First-principles data

grain-boundary diffusion of Si in the bcc Mo Σ13 (431)[-111] symmetric tilt boundary; RPBE (remark: the same calculation in r2SCAN missed its lab check); migration energy of the Si–vacancy pair on Mo sites along [-111]: 1.00 eV; migration energy of the Si–vacancy pair on Mo sites along [2-57]: 1.39 eV; Si interstitial(cy) migration barrier along [-111]: 0.70 eV; Si interstitial(cy) migration barrier along [2-57]: 2.49 eV